| crystal | space group | case | theory | remark | result |
|---|---|---|---|---|---|
| orthorhombic Si2CN4 | Aea2, #41 | Cr at an interstitial site | HSE06 | a lower state may be missing; a further charge may be stable; this method missed its lab check | upper limit of the stable charge-state range 2 e |
| paraguanajuatite (Bi2Se3) | - | Hf at the Bi position | r2SCAN+rVV10 with HSE06 band edges | a further charge may be stable; this method missed its lab check | upper limit of the stable charge-state range 1 e; lower end of the stable charge-state range 0.00 e |
| rhombohedral TiBaO3 | R3m, #160 | Nb at the Ba position | DD-RSH-CAM | a further charge may be stable | upper limit of the stable charge-state range 3 e; lower end of the stable charge-state range 0.00 e |
| orthorhombic ZnMgO2 | Pmc2_1, #26 | La at the Zn position, chemically ordered alloy | HSE06 | a further charge may be stable; this method missed its lab check | upper limit of the stable charge-state range 1 e; lower end of the stable charge-state range 0.00 e |
| tetragonal AlGaSb2 | P-4m2, #115 | Ag at the Ga position, chemically ordered alloy | HSE06 | - | upper limit of the stable charge-state range 0.00 e; lower end of the stable charge-state range -2 e |
| tetragonal AlInP2 | P-4m2, #115 | K at the Al position | DD-RSH-CAM | a further charge may be stable | upper limit of the stable charge-state range 1 e; lower end of the stable charge-state range -2 e |
| rutile (TiO2) | - | Fe at the Ti position | HSE06 | a further charge may be stable; this method missed its lab check | upper limit of the stable charge-state range 3 e; lower end of the stable charge-state range -2 e |
| GaAl7N8 | Cm | K on Al's site, an ordered alloy, on the 2a site with 4 N neighbours at a mean 1.90 Å | HSE06 | a further charge may be stable | upper limit of the stable charge-state range 2 e |
| cubic Al3InAs4 | P-43m, #215 | Li at the Al position, chemically ordered alloy | r2SCAN with HSE06 band edges | - | upper limit of the stable charge-state range 0.00 e; lower end of the stable charge-state range -2 e |
| cubic AlGa3P4 | P-43m, #215 | Pb at the Ga position, chemically ordered alloy | DD-RSH-CAM | this method missed its lab check | upper limit of the stable charge-state range 1 e; lower end of the stable charge-state range -1 e |
| zinc-blende BP | F-43m | Bi on B's site | HSE06 | a further charge may be stable | upper limit of the stable charge-state range 2 e; lower end of the stable charge-state range 0.00 e |
| Mg3CdTe4 | P-43m | Sc on Mg's site, an ordered alloy | HSE06 | a further charge may be stable; this method missed its lab check | upper limit of the stable charge-state range 1 e; lower end of the stable charge-state range 0.00 e |
| tetragonal Al2SbAs | P-4m2, #115 | P at an interstitial site, chemically ordered alloy | r2SCAN+rVV10 with HSE06 band edges | a lower state may be missing | upper limit of the stable charge-state range 1 e; lower end of the stable charge-state range -1 e |
| wurtzite BeO | - | Ta at an interstitial site | HSE06 | a lower state may be missing; a further charge may be stable; this method missed its lab check | upper limit of the stable charge-state range 5 e; lower end of the stable charge-state range -5 e |
| B-Nb2O5 | C2/c, #15 | Ar at an interstitial site | HSE06 | a lower state may be missing; the carriers may be the host's own; a further charge may be stable; this method missed its lab check | upper limit of the stable charge-state range 4 e |
| zircon (ZrSiO4) | - | Ag at the Si position | DD-RSH-CAM | the carriers may be the host's own; a charge may not be stable; a further charge may be stable | upper limit of the stable charge-state range 3 e |
| cubic Zn7MgSe8 | F-43m, #216 | C at the Se position, ordered-alloy host, Wyckoff position 16e, coordinated by 3 Zn and 1 Mg (mean bond length 2.47 Å) | DD-RSH-CAM | - | upper limit of the stable charge-state range 2 e; lower end of the stable charge-state range -2 e |
| β-Ga2O3 | C2/m, #12 | Cl at an interstitial site | DD-RSH-CAM | a lower state may be missing; a further charge may be stable; the carriers may be the host's own; a charge may not be stable; this method missed its lab check | upper limit of the stable charge-state range 3 e |
| InSb | - | Ag at an interstitial site | DD-RSH-CAM | a lower state may be missing; this method missed its lab check | upper limit of the stable charge-state range 1 e; lower end of the stable charge-state range 0.00 e |
| cubic Zn4SeS3 | P-43m, #215 | Ru at the Zn position, chemically ordered alloy | HSE06 | - | upper limit of the stable charge-state range 2 e; lower end of the stable charge-state range -1 e |
| cubic Al4Sb3As | P-43m, #215 | P at an interstitial site, chemically ordered alloy | HSE06 | a lower state may be missing; the guest may have taken a host atom's site; a charge may not be stable; a further charge may be stable; this method missed its lab check | upper limit of the stable charge-state range 3 e |
| cubic Al3InP4 | P-43m, #215 | Ir at the In position, chemically ordered alloy | DD-RSH-CAM | - | upper limit of the stable charge-state range 2 e |
| monoclinic Al7InN8 | Cm, #8 | Be at the Al position, chemically ordered alloy, 4b site, 4 N neighbors, mean bond length 1.89 Å | HSE06 | a further charge may be stable; not checked against measurements | upper limit of the stable charge-state range 1 e |
| ZnTe | - | Mo at the Zn position | DD-RSH-CAM | a charge may not be stable | upper limit of the stable charge-state range 2 e; lower end of the stable charge-state range -2 e |
| triclinic Ge4SeS3 | P-1, #2 | P at an interstitial site, chemically ordered alloy | r2SCAN+rVV10 with HSE06 band edges | a lower state may be missing; a charge may not be stable; a further charge may be stable | upper limit of the stable charge-state range 3 e |
| cristobalite-like GeSe2 | I-42d, #122 | W at an interstitial site | r2SCAN+rVV10 with HSE06 band edges | a lower state may be missing; a further charge may be stable | upper limit of the stable charge-state range 3 e |
| zinc-blende AlP | F-43m, #216 | Pb at the Al position | r2SCAN with HSE06 band edges | a further charge may be stable; this method missed its lab check | upper limit of the stable charge-state range 1 e; lower end of the stable charge-state range 0.00 e |
| cubic Al8SbAs7 | F-43m, #216 | Mn at an interstitial site, chemically ordered alloy | DD-RSH-CAM | a lower state may be missing; a further charge may be stable; this method missed its lab check | upper limit of the stable charge-state range 2 e; lower end of the stable charge-state range 0.00 e |
| cubic Al3GaP4 | P-43m, #215 | Ag at the Al position, chemically ordered alloy | DD-RSH-CAM | - | upper limit of the stable charge-state range 1 e; lower end of the stable charge-state range -2 e |
| α-As2Te3 | C2/m, #12 | Mn at the As position, 4i Wyckoff site, 6 Te neighbours, mean distance 2.88 Å | r2SCAN+rVV10 with HSE06 band edges | this method missed its lab check | upper limit of the stable charge-state range 1 e; lower end of the stable charge-state range -1 e |
| Al5Y3O12 garnet | - | Ir at the Al position, at the 16a Wyckoff position with 6 O nearest neighbours, average distance 1.92 Å | HSE06 | a further charge may be stable; the carriers may be the host's own; a charge may not be stable | upper limit of the stable charge-state range 3 e; lower end of the stable charge-state range -4 e |
| cubic Zn3MgSe4 | P-43m, #215 | P at the Se position, chemically ordered alloy | HSE06 | not checked against measurements | upper limit of the stable charge-state range 1 e; lower end of the stable charge-state range -1 e |